Computed values

With PBE0 with 33% exact exchange, we obtain for Ba7SrCaSi12O15(CN2)6N8 [P1] (share: 33) a band gap by PBE0 with 33% exact exchange of 6.48 eV.